Computed values

HSE06 predicts that Ir_Ga in cubic ordered Ga0.75Al0.25P [P-43m, no. 215] (ordered phase of the alloy) has a minimum Ir–P interatomic distance in charge state +2 of 2.26 Å, an off-center displacement of Ir (charge state +2) of 0.01 Å, a minimum Ir–P interatomic distance in charge state +1 of 2.28 Å, an off-center displacement of Ir (charge state +1) of 0.10 Å, a minimum Ir–P interatomic distance in charge state 0 of 2.28 Å and an off-center displacement of Ir (charge state 0) of 0.24 Å.